When a CuInP2S6-type monolayer of CuInP2Se6 in its polar form (the polar form is taken with its dipole pointing up, in an applied vertical field D/ε0, positive upward, atoms held fixed) is calculated with DFT (PBEsol) (remark: not checked against measurements), the calculated band gap at 2 V/nm is 0.988 eV.

When few-layer MoS2 (N = 3, stacking order AbA BcB AbA) (registry given bottom first, anions in caps, applied Ez = D/ε0 with z pointing up, frozen ions) is calculated with rev-vdW-DF2 (remark: not checked against measurements), the calculated band gap at 2 V/nm is 0.931 eV.

When an untwisted (0°) InSe bilayer with AbbA BccB interlayer registry (registry given bottom first, anions in caps, applied Ez = D/ε0 with z pointing up, frozen ions) is calculated with rev-vdW-DF2 (remark: not checked against measurements), the calculated band gap at 2 V/nm is 0.937 eV.